DFT results

## NbVMo2 (P4/mmm)
DFT-PBEsol results
volume: 15.2 Å³ per atom

## B19 TiPt (Pmma), sheared by +3.38% between the [100] and [010] axes
DFT-PBEsol results
remark: without LO-TO splitting
highest zone-center phonon frequency: 259 cm⁻¹